DFT-r2SCAN predicts that PtMoNb2 in Fm-3m, cubic has a formation energy of -0.25 eV/atom. PET-OMat-S (machine-learned potential) gives Mg3CaP2N6 in P1, triclinic a formation energy of -1.01 eV/atom. DFT-HSE06 predicts that BaCaZn2Ge2 in P-3m1 (remark: doubtful: it includes the strain energy of another functional's geometry) has a formation energy of -0.56 eV/atom. DFT (LDA) gives AuSr2N in R-3m, rhombohedral a formation energy of -0.76 eV/atom. mBEEF predicts that SnNiSc in F-43m, cubic has a formation energy of -0.70 eV/atom. rev-vdW-DF2 predicts that Rh2Sn3Si in Fmm2 (remark: doubtful: it includes the strain energy of another functional's geometry) has a formation energy of -0.17 eV/atom. DFT-r2SCAN gives ZnNi6Mo in P4/mmm, tetragonal a formation energy of -0.11 eV/atom. DFT-HSE06 gives GaBa2Si in Amm2, orthorhombic (remark: doubtful: it includes the strain energy of another functional's geometry) a formation energy of -0.44 eV/atom. RPA@r2SCAN predicts that RbBC in P6_3/mmc, hexagonal has a formation energy of 0.31 eV/atom. r2SCAN+D3(BJ)-ATM+SOC gives AlTaHf in Ima2, orthorhombic a formation energy of -0.26 eV/atom. DFT-r2SCAN predicts that La4Sr3O9 in R3, rhombohedral has a formation energy of -3.31 eV/atom. DFT (LDA) gives SrBa3O4 in Pm-3m, cubic a formation energy of -3.11 eV/atom. HSE06+D3(BJ) predicts that Hf3STe3Se2 in P1, triclinic has a formation energy of -1.30 eV/atom. DFT-HSE06 predicts that Ti2C in P-3m1, trigonal (remark: doubtful: it includes the strain energy of another functional's geometry) has a formation energy of -0.75 eV/atom. r2SCAN+D3(BJ) gives Hf4VS6Se4 in P3m1 a formation energy of -1.57 eV/atom. PET-OMat-S (machine-learned potential) gives NiCoFe3 in Cmcm, orthorhombic a formation energy of 0.02 eV/atom. PET-OMAD-S (machine-learned potential) predicts that La2YLuPSbBi2 in Pm has a formation energy of -1.01 eV/atom. rSCAN gives Ag3P in Pmmn, orthorhombic (remark: doubtful: it includes the strain energy of another functional's geometry) a formation energy of 0.18 eV/atom. SOGGA11 gives TaV2WC4 in R3m, rhombohedral a formation energy of -0.56 eV/atom. DFT-PBEsol predicts that Y3MoRu4 in P4/mmm has a formation energy of -0.11 eV/atom. r2SCAN+D3(BJ) gives HgYCsBr6 in P312, trigonal a formation energy of -1.78 eV/atom. LAK gives Hf3SiO8 in Immm, orthorhombic (remark: doubtful: it includes the strain energy of another functional's geometry) a formation energy of -3.54 eV/atom. PET-MAD-S 1.6 (machine-learned potential) predicts that MgCaCs2As2 in P-4m2, tetragonal has a formation energy of -0.94 eV/atom. DFT (LDA) predicts that WZr2N3 in Immm, orthorhombic (remark: doubtful: it includes the strain energy of another functional's geometry) has a formation energy of -1.78 eV/atom. DFT-r2SCAN gives HfGeS4 in I4_1/a, tetragonal a formation energy of -0.94 eV/atom. DFT-HSE06 gives Hg4Se2STe in Pm, monoclinic a formation energy of -0.27 eV/atom. DFT (LDA) predicts that PdTi2N in R-3m, rhombohedral has a formation energy of -1.40 eV/atom. DFT-r2SCAN predicts that Sr2Hf3S8 in C2/m has a formation energy of -2.04 eV/atom. DFT-PBEsol predicts that Pb3Ca2BaS6 in C2/m, monoclinic has a formation energy of -1.35 eV/atom. DFT-r2SCAN predicts that Sc2RbBr7 in Cmmm, orthorhombic has a formation energy of -2.00 eV/atom. DFT-PBEsol gives HfZrB4 in Pmmm a formation energy of -1.09 eV/atom. PET-MAD-S 1.6 (machine-learned potential) predicts that Sn5SiN8 in Pm, monoclinic has a formation energy of 0.03 eV/atom.